According to LAK on r²SCAN geometries, silicon-doped SnO₂ (P42/mnm) with [Si_Sn] = 8.6×10²⁰ cm⁻³ (3.12% of that sublattice) (periodic dopants in the neutral charge state, lattice vectors of the r2SCAN-relaxed undoped host, spin-orbit effects omitted) (remark: not checked against measurements) has an energy of the lowest VBM-derived level in the doped crystal relative to the undoped VBM of -0.185 eV, a Bloch spectral weight of the lowest level of the split VBM of 17 %, a ΔE on doping of the 2nd-lowest split VBM level of 0.129 eV and a spectral weight of the second-lowest sublevel of the split valence band edge of 80 %.
According to LAK on r²SCAN geometries, Te-doped GaN (P63mc, 2.78% of N sites substituted, 1.2×10²¹ cm⁻³) (periodic dopants in the neutral charge state, lattice vectors of the r2SCAN-relaxed undoped host, spin-orbit effects omitted) (remark: not checked against measurements; the valence band edge is ill-defined) has an energy of the lowest VBM-derived level in the doped crystal relative to the undoped VBM of -0.232 eV, a Bloch spectral weight of the lowest level of the split VBM of 45 %, a ΔE on doping of the 2nd-lowest split VBM level of 0.289 eV and a spectral weight of the second-lowest sublevel of the split valence band edge of 48 %.
According to HSE06 on r²SCAN geometries, Mg-doped GaN (P63mc, 6.25% of Ga sites substituted, 2.7×10²¹ cm⁻³) (periodic dopants in the neutral charge state, lattice vectors of the r2SCAN-relaxed undoped host, spin-orbit effects omitted) (remark: not checked against measurements) has a minority-spin VB edge shift (doped − undoped), lowest split level of -0.180 eV, a minority-spin spectral weight of the lowest level of the split valence band edge of 24 %, an energy shift on doping of the second-lowest component of the split valence band maximum in the minority-spin channel of 0.423 eV and a minority-spin spectral weight carried by the second-lowest level arising from the splitting of the valence band maximum (VBM) of 72 %.
At the HSE06 on r²SCAN geometries level, InAs (F-43m) at a substitutional Ge doping level of 6.6×10²⁰ cm⁻³ (As-site dopant fraction x = 3.7%) (ordered neutral dopants, r2SCAN+rVV10 lattice parameters of the pristine host, spin-orbit coupling neglected) (remark: not checked against measurements) shows an energy of the lowest VBM-derived level in the doped crystal relative to the undoped VBM of -0.449 eV, a Bloch spectral weight of the lowest level of the split VBM of 12 %, a ΔE on doping of the 2nd-lowest split VBM level of 0.179 eV and a spectral weight of the second-lowest sublevel of the split valence band edge of 87 %.